First-principles data

Within RPBE//rev-vdW-DF2, *CHCHCCHCHCHCO → *CHCHCCHCHCHC + *O over Rh(100) (remark: not checked against measurements) is found to have a reaction energy at infinite separation of the adsorbed species of 0.37 eV.
EtSH adsorbed on GaN(0001), with three Cl for every four top Ga atoms (molecularly adsorbed at 0.95 per nm²) was studied in r²SCAN+rVV10 (remark: the slab has an unscreened polarization field), where its nearest nonbonded approach of adsorbate S to surface Cl equals 3.52 Å.